HfTi2PdNi3P4 (Pm), at 2 GPa by r²SCAN => mean atomic volume 14.0 A^3/atom
TiPdTe4 (Cm) by optB88-vdW => density of states within about 0.2 eV of the Fermi energy 0.415 states/eV per atom
CdMnSi (P4/nmm) by GGA-PBEsol => formation energy from the elements -0.05 eV atom⁻¹
AuCu3-type PuAl3 by GGA-PBEsol (remark: not the ground state; doubtful) => formation energy from the elements -0.33 eV atom⁻¹; vs experimental value: PuAl3 (phase not stated): formation enthalpy = -180.8 kJ/mol
PdS2Br6 (P-1), on the lattice of PdSe2Br6 by rVV10 => incompressibility 11 GPa
ScAsS2 (C2/c) by r2SCAN+SOC => calculated band gap 0.00 eV
Mn3Fe2Pt (P3m1) by PET-OMat-S (machine-learned potential) (remark: not the ground state) => elastic constant C44 92.80 GPa, Hill-averaged Poisson ratio 0.187, polycrystalline longitudinal sound velocity 5.046 km s⁻¹, transverse elastic wave velocity in the polycrystal 3.131 km s⁻¹, Debye temperature Θ_D from the average sound velocity 450.9 K
Pb3CdSe4 (Amm2), at 3 GPa by HSE => calculated lowest direct bandgap 1.093 eV, median optical transition energy E_med 3.280 eV
strontia (SrO) (P63/mmc) by r²SCAN => formation energy from the elements -2.93 eV atom⁻¹; vs experimental value: SrO (Fm-3m): formation enthalpy = -592 kJ/mol (298 K)
Fe6PtPdIr2 (P4mm) by HSE (remark: not the ground state; doubtful: it relaxed to a cell whose proportions differ from the given one's by over 8%) => formation energy from the elements -0.32 eV atom⁻¹
ordered Mo0.5W0.5SiC2 (P3m1) by WC => density of states within about 0.2 eV of the Fermi energy 0.455 states/eV per atom
C4Cl3CoO4Si (R3), under 4.5 GPa pressure by HSE06+D3 => a 9.203 Å, lattice constant c 8.315 Å, D_calc 2.495 g/cm^3, average distance from each atom to its closest neighbor 1.463 Å, smallest first-neighbour distance of carbon 1.132 Å, maximum first-shell C–neighbour separation r_max 1.140 Å
Ti2NiCd5 (I4/mmm) by GGA-PBEsol => density of states within about 0.2 eV of the Fermi energy 0.778 states/eV per atom, Hill-averaged shear modulus G_H 38.80 GPa, Young's modulus (Voigt–Reuss–Hill average) 103.4 GPa, elastic constant C11 132.8 GPa, elastic constant C12 87.44 GPa, elastic constant C13 88.48 GPa
Mo3Rh2Cu3 (R32) by RPA@r2SCAN => formation energy from the elements 0.18 eV atom⁻¹
YbSbO4 (I41/amd) by r²SCAN => CBM effective mass 0.38 m_e
BiCrI6 (C2) by LAK => CBM effective mass 1.38 m_e